Al2CaGe2O8(10-11) (P-3), outermost layer O, subsurface Al by r²SCAN => γ_surf 0.95 J/m²
CrCaO4(101) (I41/amd), outermost layer Ca, subsurface 2 O by r²SCAN => half the trace of the surface stress tensor (tensile positive) 0.3 N/m